First-principles data

amorphous InGaZnO4 with a low mass density of 5.53 g cm⁻³, Zn atom (neighbours O at 1.88, 1.92 and 1.93 Å; nearest metal In at 3.09 Å; 2.01 Å from the defect) at an O vacancy (charge +1; the missing O was bonded to 1 In, 1 Ga and 2 Zn; nearest metals Ga at 1.8 Å, Zn at 2.0 Å, In at 2.3 Å, Zn at 2.6 Å and Ga at 3.5 Å) | DFT-r2SCAN (remark: a learned potential made the glass; this form is never the stable one in HSE06) | local s spin magnetization inside the PAW sphere 0.030 electrons | n_p↑ − n_p↓ within the atomic PAW sphere 0.033 electrons | d-orbital spin population in the atom's PAW sphere 0.008 electrons